| formula | symmetry | case | functional | remark | result |
|---|---|---|---|---|---|
| Pt2Zr2Se7Te | #156 | +1.5% uniaxial deformation along [1-100], cell otherwise fixed | DFT (LDA) | - | density of states within about 0.4 eV of the Fermi energy 0.278 states/eV per atom |
| Al3PAs2 | P3m1 | - | DFT-PBEsol | - | incompressibility 77 GPa |
| Na4BrCl3 | #38 | - | DFT-HSE06 | - | highest Γ-point phonon frequency of the simulation cell 208.0 cm^-1 |
| Al2GaBAs4 | #156 | - | PET-MAD-S 1.6 (machine-learned potential) | without LO-TO splitting | top zone-centre optical mode 618 cm^-1 |